DFT results

We ran HSE06 hybrid DFT on an O dopant on a N site neighboring an O dopant on a N site in wurtzite aluminium nitride [P6_3mc, No. 186] (charge -1, spin 1/2, about C1 symmetry, nucleus: Al with 3 N at 1.94 to 1.98 Å and 1 Al at 2.54 Å, 3.0 Å from the atom with the most spin) (remark: this charge is never the stable one; the isotropic part lacks core polarization) and found that its ²⁷Al isotropic hyperfine coupling constant is -70.9 MHz and its ²⁷Al anisotropic hyperfine constant b (A∥ = a + 2b) is 12.4 MHz.
When a Mg dopant on an Al site neighboring a C dopant on an O site in alpha-aluminum(III) oxide (charge -1, spin 1, about C1 symmetry, nucleus: Al with 5 O at 1.85 to 1.99 Å and 1 C at 2.07 Å, 2.07 Å from the atom with the most spin) is calculated with r²SCAN on HSE06 geometries (remark: the isotropic part lacks core polarization), the ²⁷Al isotropic hyperfine coupling constant is 35.6 MHz and the ²⁷Al anisotropic hyperfine constant b (A∥ = a + 2b) is 5.98 MHz.